Simulation summary

Crystal, Space group, Case, Method, Directionally averaged tensile surface stress [N/m]
(100) Sn2Zn2SbAs3 surface, C2, "outermost layer half a plane of As, subsurface ZnSn", r2SCAN+rVV10, 0.7
(10-11) Ga2Co3Fe surface, P-3m1, "outermost layer 0.5 Co (out of 3 Co), subsurface half a plane of Ga, 2.5 Co (out of 3 Co) and Fe2Ga", r2SCAN, 2.1
C9H10AgNO2, P21, "(001) surface, ending in H over H (out of CH), C (out of CH), H, C, C and CH", r2SCAN+rVV10, 0.1
(110) TaSr6O8 surface, Fm-3m, "outermost layer half a plane of Sr, subsurface 2 O", r2SCAN, 0.9
(210) cubic GeV4S8 surface, -, "outermost layer S (out of VS), subsurface S (out of 3 S), V, 2 S (out of 3 S), V (out of VS) and Ge", r2SCAN, 0.7
(110) NbBi3O7 surface, C2221, "outermost layer half a plane of O, subsurface Bi, Bi, half a plane of O and O", r2SCAN, -0.2
(110) CdNi4Tm surface, F-43m, "outermost layer half a plane of Ni, subsurface TmNi2Cd", r2SCAN, 1.7
Ta4N5, I4/m, "(001) surface, ending in Ta4N5 over Ta4N5", r2SCAN, 4.8
(100) CrRbI3 surface, C2/c, "outermost layer I, subsurface Rb", r2SCAN+U+rVV10, 0.2
Mg3Ru2, P4132, "(100) surface, ending in Mg over Ru", r2SCAN, 1.2
(110) SnLa3 surface, Pm-3m, "outermost layer half a plane of La, subsurface LaSn", r2SCAN, 0.5
(201) AuIr2Mg8 surface, C2/m, "outermost layer Mg, subsurface Mg and Mg", r2SCAN, 1.3
brannerite-type ZnV2O6, C2/m, "(20-1) surface, ending in O over V", r2SCAN, -0.1
Co4Si, I4/m, "(110) surface, ending in half a plane of Si over Co", r2SCAN, 3.0
ZrZn, Pm-3m, "(110) surface, ending in ZrZn over ZrZn", r2SCAN, 2.1
(010) Zn2Ir2RuMgY3 surface, Amm2, "outermost layer Y, subsurface Ir", r2SCAN, 1.0
(010) C2H6N4O4PRb surface, Fdd2, "outermost layer H (out of NH), subsurface NH (out of NH2), CO, O, H (out of NH2), NH, RbP, N (out of NH) and NH2", r2SCAN+rVV10, -0.1
(001) Al3Ga2O8 surface, C2/m, "outermost layer half a plane of Al, subsurface Ga", r2SCAN, -2.1
FeSb2O6, P42/mnm, "(100) surface, ending in 3 O over FeSb2", r2SCAN, 1.1
CaNiSn2, Cmcm, "(001) surface, ending in Sn over CaNi", r2SCAN, 1.8
(101) Al5Co4Mn surface, P4/mmm, "outermost layer CoAl, subsurface CoAl and MnAl", r2SCAN, 1.7
(001) Mo3Sc2Ge4 surface, Pnma, "outermost layer 2 Sc, subsurface Mo2Ge", r2SCAN, 1.8
Ba3GeO5, P4/ncc, "(100) surface, ending in Ba over O", r2SCAN, 0.1
(123) SnIn5Mg6 surface, Immm, "outermost layer SnIn5Mg6, subsurface SnIn5Mg6", r2SCAN, 1.1